Within r2SCAN, orthorhombic LuAsSe [Pnma] is found to have a field gradient Vzz (Lu) of 4.72 ×10²¹ V/m², a field gradient's asymmetry (Lu) of 0.23, a quadrupole coupling size (Lu) of 399 MHz, a highest NQR line (Lu) of 85.0 MHz, a field gradient Vzz (As) of -31.5 ×10²¹ V/m² and a field gradient's asymmetry (As) of 0.17.

Dy4Ni2InGe4 [C2/m] was studied in r2SCAN, where its field gradient Vzz (Ni) equals -2.65 ×10²¹ V/m², its field gradient's asymmetry (Ni) equals 0.53, its quadrupole coupling size (Ni) equals 10.4 MHz, its highest NQR line (Ni) equals 5.43 MHz, its field gradient Vzz (In) equals -8.23 ×10²¹ V/m² and its field gradient's asymmetry (In) equals 0.52.

Within r2SCAN+rVV10, rhombohedral Rb₂ZnSnBr₆ [R-3] is found to have a field gradient Vzz (Rb) of 1.38 ×10²¹ V/m², a field gradient's asymmetry (Rb) of 0.00, a quadrupole coupling size (Rb) of 4.46 MHz, a highest NQR line (Rb) of 2.23 MHz, a field gradient Vzz (Zn) of 0.21 ×10²¹ V/m² and a field gradient's asymmetry (Zn) of 0.00.

Within r2SCAN+U, monoclinic Ba₃MgW₂O₉ [C2] is found to have a field gradient Vzz (Mg) of -0.156 ×10²¹ V/m², a field gradient's asymmetry (Mg) of 0.61, a quadrupole coupling size (Mg) of 0.749 MHz, a highest NQR line (Mg) of 0.211 MHz, a field gradient Vzz (W) of -7.67 ×10²¹ V/m² and a field gradient's asymmetry (W) of 0.49.